Calculated properties

compound  system  theory  remark  energy relative to AbCaB CbAcB stacking [meV per unit cell]
antiparallel bilayer of Bi2Te3 midway between AbCaB CbAcB and AbCaB AcBaC stacking  stacking sequence read from the bottom up, capital letters denote anions  HSE06-D3(BJ) on r2SCAN+rVV10 geometries  not checked against measurements; sensitive to the layer spacing, which this method didn't relax  53.61